BaCa3S4 (Pm-3m) by PBE → energy of mixing from CaS and BaS in the Fm-3m structure 108.7 meV/atom